{"formula": "ordered WS₁.₅Se₀.₅", "case": "atomically thin sheet", "xc": "DFT (PBEsol)", "ΔHf [eV atom⁻¹]": -0.84}